Simulation summary

| compound | symmetry | functional | magnetic moment [μB per atom] |
|---|---|---|---|
| Sn4Sb2Te | No. 166 | r2SCAN+rVV10 | 0.00 |